First-principles data

| crystal | symmetry | case | method | remark | result |
|---|---|---|---|---|---|
| amorphous Ga2O3 | - | O atom (bonded to 3 Ga; to 4 Ga without the defect; 3.57 Å from the defect) at interstitial H (charge +1; as a hydroxyl; nearest metals Ga at 2.4 Å, Ga at 2.5 Å, Ga at 2.7 Å, Ga at 3.1 Å and Ga at 3.3 Å) | HSE06 on r2SCAN geometries | such values missed their lab check; a learned potential made the glass; includes a lasting rearrangement of the glass | electric quadrupole coupling constant C_Q of the O-17 nucleus 5.28 MHz |
| gas-phase abstraction Ir(MeCp)(cod) + H → Ir(cyclo[C(CH2)CHCHCHCH])(cod) + H2 | - | cod: 1,5-cyclooctadiene | transition-state theory with Eckart tunneling on ωB97M-V//ωB97X-D3(BJ) | not checked against measurements | log10 of the reaction efficiency k/k_coll at 100 °C in the high-pressure limit -6.5; log10 of the reaction efficiency k/k_coll at 200 °C in the high-pressure limit -5.8; log10 of the reaction efficiency k/k_coll at 300 °C in the high-pressure limit -5.2; log10 of the reaction efficiency k/k_coll at 400 °C in the high-pressure limit -4.8 |
| gas-phase reaction PMe2(OEt) → PMe2 + OEt | - | - | a collision-limit estimate on ωB97M(2)//PBE0-D3(BJ) | not checked against measurements | log10 of an upper bound on the high-pressure rate constant in s⁻¹ at 200 °C -19.7; log10 of an upper bound on the high-pressure rate constant in s⁻¹ at 300 °C -12.8; log10 of an upper bound on the high-pressure rate constant in s⁻¹ at 400 °C -8.0 |
| C at the Σ7 (0001) twist grain boundary in hcp Ru | - | 0.75 solute atoms per nm² | PBEsol | the same calculation in r2SCAN missed its lab check | ΔE_seg of the lowest-energy segregation site vs. the most stable bulk Ru site (negative = favourable) -1.35 eV |
| the gas-phase dissociative ionization e⁻ + HfMe(NMe2) → Hf(NMe2)⁺ + CH3 + 2 e⁻ | - | - | r2SCAN-D4//ωB97X-D3(BJ) | not checked against measurements; the spin-orbit correction may lower a closed shell slightly too much | thermodynamic energy threshold E_thr at 0 K 8.83 eV |
| amorphous oxide of Ga and Zn in the atomic ratio 1:2 | - | Ga atom (neighbours O at 1.79, 1.83 and 1.85 Å; nearest metal Ga at 2.88 Å; 1.65 Å from the defect) at an O vacancy (charge +1; the missing O was bonded to 3 Ga; nearest metals Ga at 1.6 Å, Ga at 1.9 Å, Ga at 2.4 Å, Zn at 3.5 Å and Zn at 3.7 Å) | r2SCAN | a learned potential made the glass; this form is never the stable one in HSE06 | l = 0 component of the spin population in the atom's PAW augmentation sphere 0.047 electrons; p component of the local spin magnetization in the PAW sphere 0.076 electrons; l = 2 spin population in the atom's PAW augmentation sphere 0.014 electrons |
| Sb substituting for Si at the Σ9 (221)[1-10] symmetric tilt grain boundary in fluorite CoSi2 | - | one solute atom per 1.27 nm² | PBEsol | not checked against measurements | Rice-Wang strengthening energy per solute atom (positive = strengthening, negative = embrittling), solute in its most stable site on either fracture surface -1.55 eV |
| a shorted capacitor of wurtzite AlN (0001) between Rh(111) electrodes | - | 8 cation planes thick, fcc Rh strained to fit the film, abrupt single-domain model | r2SCAN+rVV10 | not checked against measurements | minimum principal strain of the electrode matched to the film (tensile positive) 0.1 %; first principal strain ε_1 of the electrode lattice-matched to the film (tension positive) 0.1 % |
| beta-WB | Cmcm | - | RPBE | not checked against measurements | G/A (ballistic) across (001) 1.22 ×10¹⁵ S/m²; G/A (ballistic) across (100) 0.940 ×10¹⁵ S/m²; G/A (ballistic) across (010) 0.990 ×10¹⁵ S/m²; G/A (ballistic) across (110) 0.958 ×10¹⁵ S/m²; G/A (ballistic) across (101) 1.06 ×10¹⁵ S/m²; G/A (ballistic) across (011) 1.18 ×10¹⁵ S/m² |
| monoclinic (P21/c) HfO2 with Zr on 50% of the cation sites, with the dopants filling adjacent cation planes in turn, normal to the polar phase's a axis | - | stress-free, Hf16Zr16O64 cell | r2SCAN | - | smallest pseudocubic lattice constant 5.133 angstrom; intermediate pseudocubic lattice parameter 5.204 angstrom; largest pseudocubic lattice parameter 5.312 angstrom |
| TS geometry for migration of atomic oxygen into the NiAl(110) surface terminated by both Al and Ni | - | 1.4 O atoms/nm², between its most stable site up to 2.15 Å deep and that 2.15 to 4.3 Å deep | rev-vdW-DF2 | - | partial charge on O from Bader analysis -1.59 e |
| clean Si(001)-2×1 | - | band of the antisymmetric Si-H stretch of SiH2 bonded to two Ge (one mode per cell) at the reacting site after the step SiH2(g) → SiH2* (at neighbouring atoms of two dimers in one row (bare Ge and bare Ge)), 2.4 nm² cell | rev-vdW-DF2 | the product may have lower forms | harmonic wavenumber 2104 cm⁻¹ |
| the gas-phase dissociative electron attachment e⁻ + GeH2(NHMe2) → GeH2⁻ + HNMe2 | - | - | CCSD(T)//ωB97X-D3(BJ) | not checked against measurements | thermodynamic energy threshold E_thr at 0 K 0.16 eV |
| hafnia | Pca21, orthorhombic | V_Hf, net spin 1 μB at charge -1 and 0 μB at charge -2 | DD-r2SCAN | - | (2-/1-) CTL above the VBM 2.27 eV; (2-/1-) CTL below the CBM 4.61 eV |
| clean (110) surface of RuAl | - | surface Ru atom (bonded to H, 6 Al and 4 Ru; 0.1 Å above the adsorbate-free surface's top heavy atom; one of 2 alike) beside intact adsorbed GaEt3, coverage 1.00 per nm² | RPBE ΔSCF on r2SCAN+rVV10 geometries | its lab check passed, but had no case like this; partly dissociated, with a bond stretched by over 18%; its calibration, in a metal, may not carry over; at best metastable, as a reacted form is lower | E_B(Ru 3d5/2) (E_F = 0, calibrated to one experimental line) 278.60 eV |
| the gas-phase addition MoO2Br2 + CH4 → Mo(CH3O)(OH)Br2 | - | - | ωB97X-D3(BJ) | - | q_Hirshfeld(Mo) in the product 0.70 e; q_Hirshfeld(C) in the product -0.02 e |